Computed values

Formula	Symmetry	Case	Method	Remark	Result	experiment
NbW$_4$Cr$_5$	P4/mmm	-	DFT (LDA)	-	ΔH$_f$ 0.04 eV/atom	-
YGeTaO6	P-31c	-	DFT-PBEsol	-	softest optical mode frequency at q = 0 (negative if unstable) 92.56 1/cm; average high-frequency dielectric constant 4.471; n$_∞$ (orientational average) 2.114; birefringence n$_∥$ − n$_⊥$ relative to the optic axis -0.195	-
ordered ZnS$_{0.5}$Se$_{0.5}$	P3m1	-	Stillinger-Weber (force field)	-	K$_0$ 84 GPa	-
WMo$_4$Ge$_3$	I4/mcm	-	PET-MAD-S 1.6 (machine-learned potential)	-	ΔH$_f$ -0.05 eV/atom	-
MgZrPd$_2$	Cmmm	+4.5% biaxial strain parallel to (100)	DFT (LDA)	-	calculated electronic band gap 0.00 eV	-
hexagonal WSi2	P6222	+1.6% uniaxial strain along [1-100], other dimensions held	DFT-r2SCAN	-	average nearest-neighbor distance 2.566 angstrom; shortest W–neighbor distance in the first coordination shell 2.579 angstrom; maximum first-shell bond length around tungsten 2.716 angstrom	-
ZrSiS$_4$	I4$_1$/a	-	r2SCAN0	-	calculated lowest direct band-gap energy E$_{dir}$ 2.829 eV	-
KLaFeCl6	P312	on the lattice of KYFeCl6	DFT-HSE06	-	magnetic moment 0.44 μB/atom	-
GaGeS$_3$	P$\bar{3}$1m	-	vdW-DF3-opt2	-	average volume per atom 20.6 Å3/atom	-
rhombohedral CdSnO$_3$	-	-	DFT-HSE06	-	calculated electronic band gap 2.83 eV	band gap 3.07 eV (ilmenite)
Mn$_2$CrGeS$_6$	R3	[0001] axis strained uniaxially by +3%	optB88-vdW	-	magnetic moment 0.60 μB/atom	-
H$_4$PbNCl$_3$	R3	-	DFT-HSE06	-	calculated lowest direct band-gap energy E$_{dir}$ 3.704 eV	-
C$_6$BrI$_2$N$_3$O$_6$	C2	-	rVV10	-	calculated lowest direct band-gap energy E$_{dir}$ 1.737 eV	-
WMo2Te6	C2/m	+2.4% biaxial strain in the (001) plane	SCAN+rVV10	doubtful: the average over energy may be far from the value at the Fermi level itself, and can even change the other way	density of states within about 0.2 eV of the Fermi energy 0.564 states/eV per atom	-
HfCrRuAl	F-43m	-	DFT-PBEsol	doubtful: the k-mesh, or the interpolation on it, may be too coarse	magnetic moment 0.75 μB/atom	-
Zr2InGe	P4/mmm	-	DFT (LDA)	-	calculated electronic band gap 0.00 eV	-